Computed values

Formula; System; Method; Remark; Gibbs energy rise at 25 °C (between the two points that set ωB97M-V's barrier) [kJ/mol]
the aqueous cleavage of the Si-Si bond of SiF-Si at a corner of a ten-atom cage cut from silicon and capped with H, as on a (111) face (a cluster model of silicon) by F⁻; 3 further explicit waters, etchant at 1 mol/L, associative path; B3LYP-D4/C-PCM; "this method missed its lab check; rough, as its top isn't a saddle; B3LYP-D4 and ωB97M-V disagree, so the saddle may be misplaced"; 103.4
the aqueous oxidation of the Si-B bond of Si(OH)3-BH3⁻ (a cluster model of boron-doped silicon) by H2O2; 3 further explicit waters, etchant at 1 mol/L, one-step oxidation; B3LYP-D4/C-PCM; "this method missed its lab check; B3LYP-D4 and ωB97M-V disagree, so the saddle may be misplaced"; 112.6
rupture of the Si–N linkage upon OH⁻ attack on Si(NH2)3–NHSiH3 (a molecular model of silicon nitride) in aqueous media; plus 3 explicit H2O, etchant conc. 1 M, proceeding associatively; B3LYP-D4/C-PCM; "this method missed its lab check; ωB97M-V's Si-N barriers are far below those from measured etch rates"; 80.0
the aqueous cleavage of the Si-Si bond of SiH(OSiH3)2-SiH3 (a cluster model of silicon's native oxide) by F⁻; 3 further explicit waters, etchant at 1 mol/L, associative path; B3LYP-D4/C-PCM; "this method missed its lab check; B3LYP-D4 and ωB97M-V disagree, so the saddle may be misplaced"; 85.3